Relaxed structures from a DFT study of self-trapped holes (a peroxide at charge +2) in amorphous InGaZnO4 (cooled at 270 K/ps)

They can include metastable forms and reference structures, such as a clean host or a free molecule. Learned potentials proposed many of the starting structures, and made any amorphous part.

A periodic cell (24 Ga, 24 In, 96 O and 24 Zn atoms, charge +2), relaxed in r2SCAN:
168
Lattice="12.8664 0 0 0 12.8664 0 0 0 12.8664" pbc="T T T"
O 7.956 4.002 0.027
Zn 2.38 5.567 0.137
O 0.621 6.375 0.063
O 3.854 6.854 0.141
Zn 5.854 11.169 0.191
O 6.62 6.89 0.621
O 9.67 6.771 0.797
Ga 3.382 8.656 0.777
O 11.633 4.399 0.931
O 4.467 10.203 0.924
O 7.555 11.846 0.901
Zn 10.673 0.681 1.012
O 5.582 1.55 0.977
Zn 8.053 8.137 1.222
In 3.567 2.505 1.446
Ga 0.207 3.295 1.387
O 5.074 4.267 1.43
In 0.22 10.131 1.399
O 2.198 0.991 1.515
O 12.423 1.49 1.453
O 2.021 4.133 1.45
O 6.978 1.605 1.553
O 1.734 8.747 1.748
Zn 7.855 3.41 1.874
Ga 10.547 5.549 1.895
Zn 5.088 6.325 2.001
O 11.175 9.786 2.157
O 4.199 8.081 2.492
O 9.069 4.732 2.715
Zn 7.43 12.689 2.652
O 10.159 0.052 2.75
In 4.695 10.153 3.028
O 0.39 11.613 3
In 0.856 0.872 3.131
O 11.303 6.693 3.113
O 8.296 8.605 3.075
Zn 11.261 11.439 3.196
Ga 2.171 4.505 3.326
O 0.546 3.306 3.379
Zn 5.081 3.925 3.437
O 5.74 11.893 3.364
O 3.846 5.461 3.494
In 10.324 8.546 3.531
O 3.421 2.885 3.6
In 2.333 7.95 3.628
O 1.279 6.094 3.731
O 6.508 6.446 3.747
O 6.917 3.551 3.75
Ga 7.841 5.163 4.029
Ga 7.027 8.163 4.328
O 3.007 10 4.318
O 8.022 0.525 4.371
Ga 12.498 6.549 4.514
Zn 1.635 11.267 4.522
In 10.111 0.958 4.63
O 5.685 9.317 4.718
O 2.191 0.352 4.795
O 12.299 1.113 4.77
O 10.774 10.399 4.839
Zn 7.142 2.112 5.021
O 10.554 2.994 5.039
Ga 12.477 3.168 5.033
Zn 4.612 6.301 5.028
O 0.471 8.28 4.988
Zn 3.567 1.721 5.189
In 6.114 12.057 5.381
O 10.849 7.8 5.484
O 12.283 5.056 5.612
O 3.293 7.551 5.574
O 5.533 1.188 5.679
O 8.482 5.175 5.76
Ga 12.097 9.493 5.82
O 7.678 7.747 6.009
O 5.648 5.152 6.145
Zn 9.475 11.016 6.131
O 0.382 11.217 6.09
O 1.058 2.738 6.212
In 4.081 9.43 6.213
O 7.592 10.955 6.175
In 0.781 0.59 6.389
Ga 9.53 3.765 6.358
O 9.927 0.037 6.647
Zn 1.658 7.752 6.613
O 8.23 2.474 6.685
O 4.564 11.39 6.823
O 3.717 2.634 6.929
Ga 7.164 6.093 6.921
Ga 9.698 7.603 6.931
Ga 4.591 4.295 7.418
Ga 12.218 5.353 7.442
O 9.47 9.41 7.426
In 7.295 9.414 7.469
O 2.337 9.406 7.575
O 12.327 9.427 7.639
O 5.425 8.619 7.707
Ga 8.745 1.083 7.795
In 5.553 1.515 7.769
Ga 1.917 3.247 7.796
O 10.621 4.11 7.789
O 0.686 6.69 7.799
O 2.911 4.859 7.851
Ga 0.906 10.643 7.887
O 11.001 6.699 8.044
O 1.84 12.369 8.048
Zn 11.245 0.005 8.105
O 8.512 6.684 8.068
O 12.576 1.354 8.174
O 7.214 0.295 8.348
Ga 3.659 11.816 8.404
O 6.081 5.934 8.547
O 5.679 3.391 8.626
O 0.242 4.14 8.589
Ga 11.566 2.886 8.937
O 4.445 0.449 9.059
O 10.035 1.551 9.069
Ga 5.279 7.486 9.125
In 12.162 8.02 9.183
Zn 9.664 10.215 9.23
In 1.928 5.912 9.326
O 2.136 2.377 9.469
O 3.543 7.215 9.486
O 7.688 10.034 9.472
O 10.893 11.66 9.477
Zn 1.17 0.634 9.634
In 9.715 5.726 9.564
Ga 6.608 4.542 9.713
In 2.607 9.018 9.771
O 0.865 10.419 9.799
O 3.681 10.76 9.912
Zn 7.055 11.887 9.881
O 8.359 4.187 9.99
O 1.003 7.638 10.29
O 10.836 9.171 10.358
O 11.086 3.623 10.621
O 11.386 6.413 10.79
O 5.844 8.071 10.794
In 10.404 0.402 10.901
O 12.561 0.369 10.942
Zn 7.707 8.658 10.884
O 8.682 6.939 11.038
In 4.497 0.904 11.068
O 1.908 4.903 11.116
O 8.561 12.244 11.085
O 6.382 2.043 11.178
Ga 2.174 3.089 11.161
O 5.673 5.144 11.216
In 12.178 10.883 11.175
O 2.494 0.267 11.308
Zn 9.269 3.262 11.481
Zn 2.437 11.171 11.488
O 5.853 12.221 11.486
In 12.444 4.848 11.758
Ga 5.43 6.797 12.034
In 10.444 7.945 12.048
O 2.454 9.077 12.021
O 3.737 2.684 12.117
Ga 0.895 7.972 12.135
O 0.693 2.881 12.314
In 7.491 0.691 12.371
O 9.517 1.596 12.487
In 5.834 3.515 12.524
O 12.302 9.029 12.517
Zn 8.174 5.871 12.584
O 8.653 9.209 12.574
O 10.838 11.886 12.645
In 0.865 0.655 12.722
O 0.864 11.385 12.72
Zn 9.098 11.061 12.755

A periodic cell (24 Ga, 24 In, 96 O and 24 Zn atoms, charge +2), relaxed in HSE06:
168
Lattice="12.8664 0 0 0 12.8664 0 0 0 12.8664" pbc="T T T"
O 7.941 3.997 0.018
O 0.626 6.378 0.035
Zn 2.378 5.57 0.121
O 3.858 6.864 0.142
Zn 5.822 11.188 0.191
O 6.624 6.892 0.617
O 9.682 6.762 0.786
Ga 3.371 8.661 0.786
O 11.649 4.409 0.936
O 7.533 11.858 0.9
Zn 10.681 0.67 1.013
O 5.558 1.541 0.987
O 4.478 10.186 0.957
Zn 8.076 8.123 1.227
O 12.434 1.496 1.443
In 3.559 2.507 1.431
Ga 0.215 3.296 1.385
O 2.023 4.134 1.443
O 5.066 4.257 1.407
In 0.227 10.133 1.396
O 2.186 1.009 1.509
O 6.928 1.607 1.53
O 1.732 8.763 1.763
Zn 7.842 3.409 1.864
Ga 10.547 5.547 1.897
Zn 5.08 6.331 1.996
O 11.216 9.769 2.193
O 4.175 8.074 2.502
O 9.068 4.729 2.707
Zn 7.376 12.697 2.656
O 10.221 0.057 2.771
In 4.689 10.134 3.048
O 0.415 11.617 2.994
In 0.855 0.868 3.125
O 11.297 6.681 3.127
O 8.32 8.584 3.089
Zn 11.292 11.427 3.223
Ga 2.182 4.505 3.311
O 0.558 3.312 3.378
Zn 5.086 3.917 3.408
O 5.724 11.872 3.402
O 3.858 5.45 3.489
In 10.34 8.54 3.544
O 3.428 2.881 3.582
In 2.326 7.961 3.635
O 6.918 3.544 3.743
O 1.297 6.099 3.723
O 6.523 6.442 3.747
Ga 7.843 5.151 4.021
O 8.044 0.544 4.342
Ga 7.042 8.15 4.335
O 3.01 9.997 4.332
Ga 12.516 6.534 4.501
Zn 1.642 11.277 4.53
In 10.119 0.972 4.625
O 5.681 9.281 4.713
O 2.182 0.362 4.796
O 12.312 1.119 4.768
O 10.778 10.39 4.857
Zn 7.148 2.102 5.024
O 10.572 2.994 5.041
Ga 12.495 3.164 5.031
Zn 4.609 6.31 5.014
O 0.463 8.265 4.995
Zn 3.565 1.731 5.184
In 6.088 12.053 5.407
O 10.843 7.804 5.491
O 12.305 5.055 5.613
O 3.287 7.556 5.574
O 5.544 1.18 5.705
O 8.474 5.161 5.749
Ga 12.092 9.478 5.833
O 7.674 7.747 6.023
Zn 9.458 11.024 6.119
O 0.382 11.216 6.1
O 1.064 2.728 6.221
O 5.635 5.18 6.163
In 4.084 9.418 6.22
O 7.572 10.957 6.18
Ga 9.54 3.77 6.349
In 0.778 0.59 6.386
O 9.919 0.042 6.641
Zn 1.651 7.76 6.62
O 8.25 2.476 6.675
O 4.547 11.378 6.821
O 3.728 2.641 6.926
Ga 7.17 6.091 6.917
Ga 9.708 7.601 6.939
Ga 4.588 4.29 7.41
Ga 12.228 5.348 7.443
O 9.465 9.407 7.423
In 7.301 9.417 7.469
O 2.34 9.408 7.582
O 12.346 9.415 7.645
O 5.434 8.641 7.716
Ga 8.745 1.091 7.79
In 5.552 1.528 7.785
Ga 1.907 3.25 7.805
O 10.627 4.108 7.781
O 0.7 6.674 7.807
O 2.919 4.843 7.881
Ga 0.913 10.643 7.889
O 8.543 6.648 8.048
O 1.836 12.37 8.042
Zn 11.224 0.005 8.113
O 11.017 6.696 8.051
O 12.566 1.343 8.165
O 7.213 0.316 8.35
Ga 3.65 11.823 8.4
O 5.704 3.412 8.606
O 0.236 4.125 8.578
O 6.107 5.965 8.556
Ga 11.563 2.886 8.932
O 4.444 0.452 9.056
O 10.032 1.544 9.073
Ga 5.282 7.5 9.125
In 12.166 8.01 9.182
Zn 9.675 10.2 9.229
In 1.947 5.928 9.328
O 2.124 2.374 9.468
O 3.544 7.239 9.476
O 7.694 10.03 9.467
O 10.887 11.66 9.493
Zn 1.149 0.639 9.631
In 9.722 5.729 9.566
Ga 6.615 4.568 9.705
In 2.603 9.028 9.773
O 0.865 10.441 9.81
O 3.664 10.764 9.901
Zn 7.055 11.888 9.88
O 8.36 4.207 9.997
O 1.005 7.654 10.279
O 10.852 9.159 10.354
O 11.09 3.626 10.616
O 11.386 6.406 10.796
O 5.846 8.065 10.797
In 10.394 0.392 10.907
Zn 7.707 8.655 10.89
O 12.547 0.379 10.953
O 8.694 6.94 11.033
In 4.484 0.899 11.066
O 1.907 4.904 11.097
O 8.547 12.253 11.091
O 6.363 2.028 11.197
Ga 2.169 3.094 11.152
O 5.682 5.147 11.216
In 12.167 10.884 11.18
O 2.487 0.273 11.313
Zn 9.268 3.255 11.475
Zn 2.395 11.178 11.462
O 5.835 12.225 11.483
In 12.439 4.846 11.761
Ga 5.432 6.798 12.038
In 10.445 7.939 12.039
O 2.443 9.079 12.028
O 3.728 2.681 12.105
Ga 0.885 7.981 12.122
O 0.695 2.895 12.309
In 7.482 0.689 12.368
O 9.507 1.584 12.481
In 5.824 3.512 12.508
O 12.294 9.03 12.518
Zn 8.172 5.869 12.58
O 8.668 9.201 12.576
O 10.822 11.881 12.634
In 0.863 0.662 12.717
O 0.838 11.395 12.722
Zn 9.073 11.065 12.751

A periodic cell (24 Ga, 24 In, 96 O and 24 Zn atoms, charge +1, net moment 1 μB), relaxed in r2SCAN:
168
Lattice="12.8664 0 0 0 12.8664 0 0 0 12.8664" pbc="T T T"
O 8.035 4.037 0.048
Zn 2.382 5.55 0.12
O 0.627 6.382 0.071
O 3.841 6.854 0.13
Zn 5.811 11.206 0.198
O 6.619 6.913 0.635
O 5.351 1.49 0.748
O 9.675 6.805 0.819
Ga 3.376 8.655 0.775
O 11.627 4.416 0.926
O 4.427 10.222 0.928
O 7.518 11.775 0.923
Zn 10.623 0.703 1.02
Zn 8.044 8.171 1.23
In 3.544 2.461 1.37
Ga 0.192 3.292 1.371
O 2.004 4.117 1.429
O 5.021 4.302 1.417
In 0.22 10.133 1.395
O 2.138 0.981 1.5
O 12.386 1.5 1.451
O 7.532 1.566 1.592
O 1.735 8.753 1.759
Zn 8.18 3.297 1.879
Ga 10.565 5.581 1.895
Zn 5.087 6.316 2.009
O 11.18 9.782 2.165
O 4.205 8.08 2.485
Zn 7.453 12.746 2.644
O 10.151 0.045 2.766
O 9.118 4.746 2.754
In 4.707 10.163 3.027
O 0.386 11.609 3.001
In 0.83 0.876 3.125
O 11.33 6.719 3.109
O 8.296 8.607 3.09
Zn 11.258 11.438 3.196
Ga 2.188 4.48 3.303
O 0.534 3.304 3.369
Zn 5.092 3.877 3.371
O 5.755 11.899 3.368
O 3.854 5.434 3.508
In 10.322 8.551 3.541
O 3.414 2.857 3.551
In 2.35 7.949 3.627
O 1.302 6.084 3.716
O 6.916 3.536 3.762
O 6.508 6.446 3.751
Ga 7.817 5.14 4.023
Ga 7.03 8.156 4.345
O 3.017 10.005 4.324
O 8.01 0.464 4.46
Ga 12.529 6.543 4.495
Zn 1.64 11.27 4.515
In 10.095 0.937 4.651
O 5.68 9.304 4.717
O 2.181 0.356 4.786
O 12.286 1.104 4.772
O 10.774 10.405 4.849
Zn 7.138 2.102 5.011
O 10.539 2.984 5.02
Ga 12.461 3.165 5.017
Zn 4.613 6.284 5.027
O 0.472 8.273 4.986
Zn 3.572 1.725 5.159
In 6.159 12.065 5.378
O 10.835 7.813 5.496
O 12.273 5.058 5.589
O 3.302 7.553 5.573
O 5.521 1.182 5.679
O 8.472 5.178 5.76
Ga 12.091 9.483 5.822
O 7.679 7.741 6.026
O 0.392 11.214 6.088
O 1.045 2.74 6.188
O 5.647 5.162 6.166
In 4.095 9.437 6.222
O 7.59 10.907 6.176
Zn 9.471 11.003 6.151
Ga 9.516 3.762 6.34
In 0.781 0.589 6.384
Zn 1.668 7.756 6.609
O 9.925 0.023 6.664
O 8.227 2.47 6.683
O 3.702 2.639 6.909
Ga 7.157 6.078 6.948
Ga 9.674 7.603 6.933
O 4.595 11.387 6.86
Ga 4.593 4.289 7.428
Ga 12.198 5.358 7.419
In 7.283 9.404 7.505
O 9.462 9.404 7.453
O 2.343 9.402 7.575
O 12.328 9.433 7.638
O 5.424 8.58 7.717
Ga 8.739 1.084 7.799
In 5.528 1.489 7.767
Ga 1.908 3.254 7.765
O 10.625 4.104 7.753
O 2.908 4.863 7.841
O 0.667 6.7 7.775
Ga 0.916 10.644 7.882
O 10.983 6.694 8.045
O 1.856 12.368 8.044
Zn 11.244 0.006 8.118
O 8.495 6.694 8.089
O 12.573 1.352 8.156
O 7.209 0.284 8.338
Ga 3.676 11.827 8.434
O 5.662 3.359 8.624
O 0.237 4.151 8.555
O 6.074 5.883 8.586
Ga 11.564 2.894 8.915
O 4.439 0.466 9.107
O 10.038 1.558 9.06
Ga 5.272 7.44 9.136
In 12.143 8.026 9.177
In 1.901 5.917 9.301
Zn 9.639 10.22 9.252
O 2.097 2.381 9.431
O 3.526 7.206 9.484
O 7.669 10.053 9.5
O 10.864 11.665 9.484
Zn 1.184 0.622 9.632
In 9.705 5.728 9.58
Ga 6.587 4.461 9.765
In 2.604 9.019 9.779
O 0.862 10.428 9.792
O 3.68 10.754 9.929
Zn 7.041 11.928 9.92
O 8.363 4.176 9.962
O 0.99 7.647 10.277
O 10.835 9.184 10.36
O 11.081 3.678 10.575
O 11.38 6.442 10.797
O 5.832 8.042 10.801
In 10.386 0.403 10.903
O 12.555 0.354 10.919
Zn 7.683 8.66 10.901
O 8.681 6.95 11.048
In 4.518 0.979 11.132
Ga 2.125 3.098 11.119
O 1.83 4.914 11.089
O 8.527 12.294 11.132
O 6.446 2.109 11.153
In 12.173 10.89 11.173
O 2.494 0.292 11.315
O 5.71 5.103 11.279
Zn 9.265 3.27 11.46
Zn 2.451 11.197 11.498
O 5.834 12.252 11.49
In 12.436 4.867 11.751
O 3.694 2.777 12.035
Ga 5.432 6.765 12.049
O 2.443 9.076 12.021
Ga 0.889 7.971 12.127
In 10.436 7.967 12.055
O 0.654 2.88 12.292
O 9.589 1.626 12.446
In 7.463 0.735 12.469
O 12.301 9.031 12.518
In 5.924 3.476 12.633
Zn 8.176 5.896 12.604
O 8.654 9.217 12.572
O 10.828 11.88 12.649
In 0.829 0.657 12.707
O 0.861 11.384 12.713
Zn 9.065 11.085 12.761

A periodic cell (24 Ga, 24 In, 96 O and 24 Zn atoms), relaxed in r2SCAN:
168
Lattice="12.8664 0 0 0 12.8664 0 0 0 12.8664" pbc="T T T"
O 8.043 4.014 0.025
Zn 2.431 5.484 0.073
O 0.685 6.346 0.064
O 3.873 6.821 0.098
Zn 5.833 11.184 0.167
O 5.35 1.418 0.566
O 6.654 6.9 0.607
O 9.706 6.796 0.797
Ga 3.412 8.624 0.754
O 11.661 4.406 0.9
O 4.453 10.196 0.915
O 7.528 11.725 0.92
Zn 10.375 0.934 1.145
Zn 8.078 8.155 1.208
In 3.595 2.351 1.276
Ga 0.216 3.255 1.332
O 2.088 0.974 1.45
O 12.327 1.5 1.438
O 2.039 4.055 1.378
O 5.059 4.286 1.371
In 0.261 10.1 1.356
O 8.221 1.414 1.578
O 1.78 8.733 1.747
Zn 8.309 3.246 1.83
Ga 10.605 5.573 1.864
Zn 5.12 6.274 1.974
O 11.241 9.718 2.157
O 4.254 8.045 2.46
Zn 7.569 12.72 2.629
O 9.154 4.756 2.717
O 10.241 12.831 2.819
In 4.765 10.149 3.004
O 0.449 11.568 2.97
In 0.816 0.848 3.089
O 11.386 6.696 3.079
O 8.334 8.564 3.079
Ga 2.239 4.422 3.241
Zn 11.336 11.372 3.183
O 0.571 3.279 3.337
Zn 5.13 3.807 3.293
O 5.816 11.886 3.353
O 3.464 2.78 3.473
O 3.9 5.366 3.485
In 10.358 8.508 3.534
In 2.405 7.923 3.602
O 6.963 3.474 3.681
O 1.369 6.048 3.664
O 6.53 6.415 3.723
Ga 7.833 5.098 3.963
Ga 7.064 8.118 4.332
O 3.073 9.984 4.305
Ga 12.603 6.5 4.441
O 8.034 0.431 4.479
Zn 1.695 11.252 4.483
O 2.213 0.333 4.746
In 10.129 0.898 4.655
O 5.72 9.276 4.693
O 12.325 1.079 4.764
O 10.821 10.354 4.841
Zn 7.17 2.088 4.994
O 10.575 2.959 4.959
Ga 12.499 3.137 4.982
Zn 4.657 6.244 4.986
O 0.522 8.23 4.957
Zn 3.614 1.693 5.113
In 6.23 12.064 5.362
O 12.325 5.035 5.545
O 3.364 7.531 5.544
O 10.871 7.767 5.484
O 5.558 1.169 5.676
O 8.49 5.138 5.698
Ga 12.141 9.433 5.798
O 7.691 7.705 6.021
O 1.09 2.72 6.139
O 5.686 5.115 6.127
O 7.638 10.859 6.138
Zn 9.521 10.964 6.142
O 0.446 11.18 6.057
In 4.14 9.434 6.202
Ga 9.555 3.743 6.279
In 0.832 0.566 6.357
O 8.279 2.447 6.647
Zn 1.734 7.727 6.581
O 9.959 12.852 6.65
O 3.722 2.599 6.874
Ga 7.199 6.031 6.916
Ga 9.724 7.559 6.926
O 4.647 11.382 6.867
Ga 4.616 4.244 7.37
Ga 12.242 5.346 7.374
O 9.492 9.356 7.44
In 7.316 9.383 7.488
O 2.39 9.376 7.551
O 12.368 9.403 7.609
Ga 1.93 3.234 7.722
O 10.678 4.084 7.672
O 0.716 6.683 7.735
O 5.449 8.586 7.711
Ga 8.776 1.068 7.777
In 5.541 1.449 7.777
O 2.944 4.84 7.793
Ga 0.96 10.616 7.851
O 8.567 6.599 8.044
O 11.045 6.671 8.043
O 1.901 12.342 8.023
O 12.609 1.342 8.104
Zn 11.288 12.864 8.103
O 7.246 0.254 8.301
Ga 3.727 11.825 8.447
O 0.278 4.135 8.497
O 6.113 5.877 8.547
O 5.697 3.344 8.572
Ga 11.592 2.885 8.857
O 10.082 1.547 9.025
Ga 5.304 7.422 9.11
O 4.467 0.461 9.155
In 12.19 8.016 9.167
Zn 9.664 10.194 9.229
In 1.939 5.89 9.261
O 2.104 2.359 9.379
O 10.876 11.641 9.437
O 3.559 7.184 9.457
O 7.704 10.038 9.483
Zn 1.246 0.59 9.612
In 9.783 5.682 9.575
Ga 6.606 4.444 9.725
In 2.635 8.999 9.77
O 0.878 10.382 9.753
O 8.38 4.165 9.889
O 3.691 10.74 9.931
Zn 7.077 11.934 9.92
O 1.036 7.616 10.252
O 10.863 9.164 10.332
O 11.084 3.772 10.461
O 11.433 6.464 10.801
O 5.864 8.024 10.775
O 12.597 0.307 10.851
In 10.426 0.352 10.891
Zn 7.718 8.637 10.882
O 1.808 4.888 11.039
O 8.72 6.921 11.02
O 6.545 2.108 11.098
Ga 2.115 3.066 11.069
In 12.196 10.851 11.143
In 4.567 0.971 11.236
O 5.743 5.091 11.24
O 8.53 12.325 11.153
O 2.508 0.308 11.325
Zn 9.223 3.234 11.357
O 5.855 12.192 11.449
Zn 2.49 11.212 11.494
In 12.458 4.856 11.724
O 3.689 2.845 11.961
Ga 5.468 6.743 12.023
In 10.463 7.963 12.038
O 2.476 9.045 12.005
Ga 0.931 7.925 12.105
O 0.632 2.854 12.24
O 9.743 1.688 12.303
In 7.467 0.75 12.526
O 12.346 8.991 12.492
O 8.68 9.201 12.549
In 5.937 3.443 12.586
Zn 8.21 5.869 12.581
O 10.864 11.806 12.575
In 0.757 0.63 12.682
Zn 9.089 11.086 12.742
O 0.895 11.357 12.682

A periodic cell (24 Ga, 24 In, 96 O and 24 Zn atoms, charge +1, net moment 1 μB), relaxed in HSE06:
168
Lattice="12.8664 0 0 0 12.8664 0 0 0 12.8664" pbc="T T T"
O 8.024 4.035 0.027
O 0.632 6.388 0.042
Zn 2.379 5.557 0.106
O 3.848 6.862 0.133
Zn 5.785 11.224 0.2
O 6.623 6.908 0.631
O 5.3 1.449 0.775
O 9.688 6.795 0.806
Ga 3.368 8.661 0.783
O 11.644 4.428 0.929
O 7.499 11.783 0.92
Zn 10.633 0.692 1.02
O 4.439 10.207 0.958
Zn 8.067 8.153 1.234
O 12.395 1.506 1.442
In 3.522 2.475 1.365
Ga 0.197 3.293 1.371
O 2.002 4.125 1.426
O 5.013 4.275 1.392
In 0.225 10.136 1.394
O 2.121 1.004 1.498
O 7.46 1.587 1.551
O 1.732 8.768 1.769
Zn 8.168 3.291 1.857
Ga 10.565 5.578 1.896
Zn 5.078 6.322 2.004
O 11.217 9.768 2.199
O 4.183 8.077 2.494
Zn 7.385 12.784 2.632
O 9.116 4.737 2.74
O 10.207 0.058 2.788
In 4.701 10.153 3.044
O 0.405 11.614 2.995
In 0.821 0.872 3.12
O 11.323 6.705 3.124
O 8.321 8.583 3.102
Zn 11.281 11.429 3.221
Zn 5.098 3.869 3.345
Ga 2.198 4.484 3.293
O 0.542 3.313 3.368
O 5.73 11.891 3.398
O 3.416 2.861 3.543
O 3.87 5.426 3.494
In 2.345 7.964 3.633
In 10.338 8.544 3.554
O 1.322 6.092 3.713
O 6.523 6.442 3.749
O 6.914 3.533 3.766
Ga 7.821 5.128 4.011
Ga 7.045 8.145 4.349
O 3.018 10.004 4.333
O 8.017 0.479 4.44
Ga 12.546 6.529 4.484
Zn 1.646 11.282 4.521
In 10.095 0.952 4.648
O 5.68 9.277 4.707
O 2.17 0.367 4.787
O 12.295 1.111 4.772
O 10.777 10.397 4.865
Zn 7.142 2.101 5.024
O 10.554 2.984 5.024
Ga 12.476 3.161 5.017
Zn 4.613 6.293 5.01
O 0.465 8.261 4.991
Zn 3.567 1.733 5.16
In 6.149 12.074 5.39
O 10.831 7.817 5.502
O 12.295 5.059 5.592
O 3.301 7.561 5.571
O 5.529 1.18 5.708
O 8.465 5.167 5.746
Ga 12.089 9.472 5.833
O 7.671 7.745 6.039
Zn 9.456 11.012 6.14
O 0.389 11.213 6.096
O 1.049 2.732 6.199
O 5.632 5.19 6.184
In 4.101 9.43 6.221
O 7.573 10.92 6.188
Ga 9.526 3.77 6.334
In 0.776 0.591 6.381
Zn 1.665 7.765 6.613
O 9.916 0.03 6.66
O 8.247 2.476 6.68
O 4.582 11.38 6.846
O 3.71 2.648 6.909
Ga 7.164 6.081 6.94
Ga 9.687 7.603 6.942
Ga 4.587 4.285 7.418
Ga 12.211 5.356 7.422
In 7.289 9.413 7.503
O 9.456 9.402 7.45
O 2.347 9.407 7.578
O 12.346 9.421 7.643
O 10.632 4.105 7.746
O 5.431 8.61 7.726
Ga 8.74 1.096 7.799
In 5.534 1.508 7.785
Ga 1.901 3.256 7.776
O 0.686 6.686 7.783
O 2.915 4.849 7.872
Ga 0.923 10.644 7.883
O 1.85 12.369 8.035
Zn 11.225 0.009 8.126
O 8.53 6.654 8.065
O 11.004 6.695 8.053
O 12.565 1.342 8.15
O 7.21 0.311 8.348
Ga 3.668 11.832 8.418
O 0.234 4.139 8.546
O 5.686 3.387 8.609
O 6.101 5.923 8.59
Ga 11.563 2.896 8.91
O 4.433 0.469 9.092
O 10.039 1.554 9.066
Ga 5.273 7.463 9.134
In 12.151 8.019 9.178
In 1.921 5.931 9.306
Zn 9.651 10.206 9.252
O 2.088 2.379 9.435
O 3.528 7.231 9.475
O 7.677 10.047 9.494
O 10.86 11.665 9.498
Zn 1.166 0.626 9.628
In 9.717 5.727 9.579
Ga 6.596 4.504 9.751
In 2.599 9.03 9.776
O 0.861 10.447 9.8
O 3.663 10.76 9.91
Zn 7.042 11.927 9.921
O 8.363 4.194 9.965
O 0.994 7.662 10.268
O 10.852 9.174 10.356
O 11.089 3.684 10.57
O 11.383 6.435 10.801
O 5.836 8.033 10.805
In 10.38 0.393 10.91
O 12.545 0.36 10.931
Zn 7.685 8.656 10.905
O 8.695 6.95 11.037
In 4.503 0.963 11.115
Ga 2.128 3.1 11.116
O 1.834 4.913 11.074
O 8.518 12.298 11.137
O 6.42 2.078 11.183
In 12.164 10.892 11.179
O 2.485 0.292 11.316
O 5.715 5.102 11.278
Zn 9.269 3.264 11.452
Zn 2.413 11.2 11.471
O 5.814 12.249 11.482
In 12.437 4.865 11.751
O 3.69 2.753 12.032
In 10.439 7.959 12.044
O 2.438 9.078 12.025
Ga 5.434 6.761 12.052
Ga 0.881 7.983 12.116
O 0.661 2.892 12.29
O 9.589 1.617 12.438
In 7.466 0.727 12.467
O 12.295 9.034 12.52
In 5.921 3.464 12.619
Zn 8.179 5.895 12.595
O 8.669 9.205 12.573
O 10.815 11.872 12.641
In 0.829 0.663 12.704
O 0.839 11.392 12.716
Zn 9.045 11.083 12.762
